HSE06+D3(BJ) gives As4Se5 in P21/m a calculated minimum direct energy gap of 2.017 eV. PBEsol predicts that Mg2ZrO4 in #12 has a static dielectric constant ε0 of 14.7. SevenNet-l3i5 (machine-learned potential) predicts that ordered Hg0.4Zn0.6S in #160 (+2% uniaxial deformation along [11-20]) (remark: without LO-TO splitting) has a highest phonon wavenumber at q = 0 (without LO–TO splitting) of 312 cm-1. HISS predicts that KLi2F3 in #71 (-0.8% equibiaxial strain in (010)) has a calculated minimum direct energy gap of 10.74 eV, a strain-induced change in total energy of 0.396 meV per atom and an avg. in-plane stress (+ = tension) of -0.716 GPa.